Computed values

DFT (r2SCAN) run on GaAl₃ (No. 47) finished: n(Ga 4s) per atom summed over filled states = 1.1, centre of gravity of the occupied Ga 4s states with respect to the Fermi energy = -5.80 eV, n(Ga 4p) per atom summed over filled states = 2.1, centre of gravity of the occupied Ga 4p states with respect to the Fermi energy = -4.50 eV, n(Al 3p) per atom summed over filled states = 2.0, centre of gravity of the occupied Al 3p states with respect to the Fermi energy = -4.67 eV
DFT (r2SCAN) run on La₂NS (No. 166) finished: theoretical Eg = 0.00 eV
r²SCAN+rVV10 run on C7H9FO3 (P212121) finished: distance between the nearest hydrogen and oxygen atoms = 0.99 Å, distance between the nearest carbon and hydrogen atoms = 1.08 Å, distance between the nearest carbon and oxygen atoms = 1.23 Å, shortest C–C bond length = 1.35 Å, distance between the nearest carbon and fluorine atoms = 1.39 Å
DFT (r2SCAN) run on Cu8Sn (I4/mmm), 119Sn Mössbauer spectrum finished: chemical isomer shift of tin relative to SnO₂ or CaSnO₃ = 1.60 mm/s, nuclear quadrupole splitting of Sn = -0.02 mm/s
DFT (r2SCAN) run on CrMnIr6 (P4/mmm) finished: saturation magnetization = 0.39 T, degree of spin polarisation at the Fermi energy = 49 %
DFT (r2SCAN) run on La₂FeZn₂Ge₄ (No. 139) finished: distance between the nearest iron and germanium atoms = 2.53 Å, distance between the nearest iron and zinc atoms = 2.59 Å, distance between the nearest lanthanum and germanium atoms = 3.18 Å
r²SCAN+rVV10 run on Fr₂LiPmI₆ (No. 225) finished: energy offset between the first and second valence bands = 0.00 eV
DFT (r2SCAN) run on V₂Fe₃ (No. 139) finished: density of states at the Fermi level = 0.60 per eV per atom
hybrid DFT (HSE06) run on KPb₂TiBr₈ (No. 2) finished: largest absolute integrated magnetization in any Ti atomic sphere = 0.86 Bohr magnetons
DFT (r2SCAN) run on Nb₂RhIr₅ (No. 55) finished: shortest Ir–Ir bond length = 2.74 Å, distance between the nearest niobium and iridium atoms = 2.75 Å, distance between the nearest rhodium and iridium atoms = 2.75 Å
r²SCAN+U+rVV10 shifted to the HSE06 gap run on Cs₂PbMnCl₆ (No. 225) finished: energy at which direct absorption first reaches 10 per micrometre = 4.72 eV, optical absorption coefficient for vertical transitions at a wavelength of 589 nm = 0.00 per μm, limiting efficiency of a 0.5-micrometre-thick solar cell based on the direct absorption spectrum = 0.0 %
DFT (r2SCAN) run on FeCo₂ (No. 12) finished: average Bader charge of Fe = 0.20 e, average Bader charge of Co = -0.10 e
DFT (r2SCAN) run on Zr2Rh3Ge (P63/mmc) finished: average Bader charge of Zr = 1.57 e, average Bader charge of Rh = -1.01 e, average Bader charge of Ge = -0.11 e
DFT (r2SCAN) run on LiCoC₄O₄ (No. 215) finished: n-type DOS effective mass = 15 m_0, effective density of states at the conduction band edge at 300 K = 1.4e+21 per cm³, energy distance from the lowest conduction band to the next = 0.00 eV, effective hole mass = 14 m_0, density-of-states mass md* for holes = 44 m_0, NV (300 K) = 7.2e+21 per cm³
hybrid DFT (HSE06) run on Rb2CdSnBr6 (R-3) finished: theoretical smallest direct band-gap energy Eg,dir = 2.93 eV, theoretical band gap with SOC = 2.25 eV, theoretical smallest direct gap including spin–orbit coupling (SOC) = 2.89 eV
r²SCAN+U shifted to the HSE06 gap run on KTl₂UI₆ (No. 146) finished: ordinary index no at 589 nm (E ⊥ c) = 2.08, index of refraction along c at a wavelength of 589 nm = 2.05